First-principles data

r2SCAN predicts that ScNiPtCu(010) [Pmmm, No. 47] (NiCu-terminated, with ScPt beneath and, on the other side, ScPt-terminated, with NiCu beneath) has an averaged surface energy E_surf of 1.88 J/m^2 and a tensile surface stress averaged over both faces and all in-plane directions of 2.2 N/m. HSE06 predicts that the fluorine-selenium pair (F_{S}–Se_{S}) in molybdenite (molybdenum disulfide) [P6_3/mmc, No. 194] (remark: shallow levels aren't counted) has a highest stable charge state q_max of 1 e.